Calculated properties

compound & space group & system & method & remark & result \\
\hline
MnVB$_{6}$ & Cm & - & mTASK & - & magnetic moment per atom 0.19 μB per atom \\
Sc$_{2}$HfIn$_{3}$ (101) & P4/mmm & d$_{slab}$ = 9.2 Å & r2SCAN & - & surface formation energy 1.36 J/m² \\
Rb2CuAuCl6 & I4/mmm & (100) surface, 10.5 Å film & LDA & doubtful: it includes the strain energy of another functional's geometry & surface formation energy 0.26 J/m² \\
Y$_{3}$BiTe$_{2}$ (100) & C2/m & d$_{slab}$ = 12.3 Å & r2SCAN+SOC & doubtful: it includes the strain energy of another functional's geometry & surface formation energy 0.42 J/m² \\